Calculated properties

Task: estimate the rev-vdW-DF2 result for GeBi2Sb2Te7 [P-3m1] (-1.5% uniaxial strain along [11-20]).
Answer: calculated minimum direct band gap 0.235 eV

Q: What does GGA-PBEsol give for ordered Ge₂.₅Sn₀.₅N₄ [I4̄]?
A: The single-crystal elastic constant C33 is 214.3 GPa, the single-crystal elastic constant C44 is 126.8 GPa, the ν_VRH is 0.286, the empirical-model Hv is 12.70 GPa, the polycrystalline longitudinal sound velocity is 6.878 km s⁻¹ and the transverse elastic wave velocity in the polycrystal is 3.764 km s⁻¹.

Q: What does HSE give for Pb2TiSnO6 [P4/mmm]?
A: The calculated Eg is 3.33 eV.

Q: What does GGA-PBEsol give for InGaO₃ [R3̄] (-0.8% biaxial strain in the (0001) plane)?
A: The directionally averaged hole effective mass (harmonic mean) is 1.566 m₀, the elastic strain energy is 1.853 meV/atom and the average in-plane stress (σxx + σyy)/2 (tensile > 0) is -3.062 GPa.

Q: What does GFN1-xTB (tight binding) give for zinc-blende SiC (+1% biaxial strain in the (001) plane)?
A: The calculated Eg is 1.84 eV.
Measurements on unstrained SiC (3C, F-43m) find a band gap of 2.2 eV (298 K).

Task: estimate the GGA-PBE result for CaHgAs [P6₃/mmc] (remark: doubtful).
Answer: electronic DOS in a window of about ±0.2 eV centered on the Fermi energy 0.431 states/eV per atom

Q: What does AM05 give for Heusler MnRh2Ge [Fm-3m]?
A: The magnetization M is 1.16 μB per atom.
In experiments on it, the saturation moment per atom is 1.07 μB (L2_1).

Q: What does r²SCAN give for TiRuTe [F4̄3m] (+1.5% biaxial strain in the (111) plane)?
A: The electron effective mass is 0.66 m₀.